First-principles data

formula	case	method	result
Hf0.5Zr0.5O2 (polar orthorhombic Pca2₁) doped with Ba on 3.12% of the cation sublattice and charge-balanced by vacancies on 1.56% of O sites	(111)-oriented film at -3% biaxial strain, single Zr16Hf15BaO63 special quasirandom structure	r2SCAN+rVV10	mean Bader charge of Ba 1.52 e; mean Bader charge of Hf 2.71 e; mean Bader charge of Zr 2.68 e; mean Bader charge of O -1.35 e
HfO2 (polar orthorhombic Pca2₁) doped with Ba on 3.12% of the cation sublattice and charge-balanced by vacancies on 1.56% of O sites	in-plane cell vectors of the polar phase's (001) plane scaled by -1% biaxial strain, own orientation of lowest energy, one special quasi-random Hf31BaO63 cell	r2SCAN+rVV10	mean Bader charge of Ba 1.52 e; mean Bader charge of Hf 2.72 e; mean Bader charge of O -1.36 e